Calculated properties

Formula; Symmetry; Case; Method; Remark; Result
Cd₂GeAs₄; Pnma; Ag at the Cd position (Ag_Cd), 1 in 8; PET-MAD-S 1.6 (machine-learned potential); -; substitution energy 0.65 eV
Sr₆PdNi; P3̄1c; neutral Sr vacancy (V_Sr), 32-atom cell, from the pure elements; MACE-MPA-0 (machine-learned potential); -; energy of formation 1.65 eV
WTiO4; Pmc21; N substituting for O (next to 2 W), 1 in 16; PBEsol; -; substitution energy 1.59 eV
YLu₃Si₄; Cm; -; BLYP; doubtful: it includes the strain energy of another functional's geometry; ΔE_mix vs. Cmcm YSi and Cmcm LuSi 5.050 meV/atom
WCrO₄; Cmmm; Sb at the W position (Sb_W), 1 in 4; HSE06; "not the ground state; doubtful: the cells may be in different spin or electronic states, so their differences needn't come from the stated change"; substitution energy 1.51 eV
(1 0 1) Hf₄NiAl surface; P4/mcc; 8.1 Å film; LDA; -; density of states within about 0.2 eV of the Fermi energy 1.109 states/eV per atom
FeB₂; P6₃/mmc; -; r2SCAN; -; density of states within about 0.2 eV of the Fermi energy 0.422 states/eV per atom
hcp Ag; P63/mmc; Li substituting for Ag, 4.17% Li; HSE06; doubtful; density of states within about 0.4 eV of the Fermi energy 0.208 states/eV per atom
ScCr₂AlO₆; R3; neutral Sc vacancy (V_Sc), 40-atom cell; PBE0; -; "theoretical occupied-unoccupied gap 2.022 eV; net spin magnetic moment per cell 21 Bohr magnetons; highest spin magnetic moment among all atomic sites 2.639 Bohr magnetons"
(112̄0) Ni₃Fe surface; R3̄m; 6.2 Å film; r2SCAN; -; "density of states within about 0.2 eV of the Fermi energy 0.934 states/eV per atom; spin polarization around the Fermi energy -74.15 %; highest spin magnetic moment among all atomic sites 3.266 Bohr magnetons"
TiSn₄S₅Se₅; -; neutral Se vacancy (V_Se) (site 4 of 5) in a sheet, 30-atom cell; PBEsol; doubtful: it relaxed to a cell whose proportions differ from the given one's by over 8%; ionisation energy 5.83 eV
CoNi₄; C2/m; -; MACE-MPA-0 (machine-learned potential); -; minimum optical phonon frequency ω_min at the Γ point (imaginary modes negative) 153.2 1/cm